Cu with Au in solid solution by r2SCAN → composition dependence of the stacking fault energy ∂γ_SFE/∂c -0.732 mJ/m² per at.%, stacking fault energy of the pure metal 51.1 mJ/m², ΔV per solute atom 7.04 Å^3